Simulation summary

Formula	Symmetry	lab value	Method	Formation energy [eV/atom]
InMoO6Sr2	I4/mmm, #139	-	r²SCAN+U	-2.54
Cm2Ta2O7Cl2	C2/m, #12	-	DFT-r2SCAN	-3.21
Rh2Ge3	C2/m	-	DFT-r2SCAN	-0.39
Cs2PbTeSe	P21/m	-	r²SCAN+rVV10	-1.02
YNb2Co9	R-3m	-	DFT-r2SCAN	-0.05
Y3Fe4CmO12	Pm, #6	-	r²SCAN+U	-2.83
AgAuInZr	F-43m, #216	-	DFT-r2SCAN	-0.35
AuCs2S4V	Fddd, #70	-	r²SCAN+rVV10	-1.11
Ge3Pt5Sr	Cmcm, #63	-	DFT-r2SCAN	-0.66
ScCrRh2	P4/mmm	-	DFT-r2SCAN	-0.59
Ni5Si3Y	Pnma, #62	-	DFT-r2SCAN	-0.71
Au4AtCl3	Cmm2	-	r²SCAN+rVV10	-0.20
In3Sr2Y	Cmmm, #65	-	DFT-r2SCAN	-0.55
CrMnP2Sr	I-4m2, #119	-	DFT-r2SCAN	-0.91
AgP2	C2/m	AgP2 (P21/c): formation enthalpy -10.7 kcal/mol (298 K)	DFT-r2SCAN	0.03
As2Au2La	I4/mmm, #139	-	DFT-r2SCAN	-0.61
PdSeTe	P21/m, #11	-	DFT-r2SCAN	-0.31
Br4NbORb	C2, #5	-	r²SCAN+rVV10	-1.71
C6H9BrN4O	P-1, #2	-	r²SCAN+rVV10	-0.20
BiO6RuSb	P-31c, #163	-	DFT-r2SCAN	-1.34
Ge2Ir3SiTi3	P-62m, #189	-	DFT-r2SCAN	-0.88
Ru6Sc5Ta	Cmmm, #65	-	DFT-r2SCAN	-0.63
CuGa2Zn6	Immm, #71	-	DFT-r2SCAN	0.05
C16H12N8PdPtS4	C2/m, #12	-	r²SCAN+rVV10	0.17